First-principles data

| Formula | Space group | Functional | Electron MFP at 300 K from r²SCAN [nm] |
|---|---|---|---|
| LaCo2NiB2 | Cmmm | phonons alone in r²SCAN, at 300 K | 10.4 |
| SrMg2Al2 | I4/mmm | phonons alone in r²SCAN, at 300 K | 10.9 |
| B19 Mg0.5Cd0.5 | - | phonons alone in r²SCAN, at 300 K | 21.7 |
| Li2IrSi | F-43m | phonons alone in r²SCAN, at 300 K | 9.9 |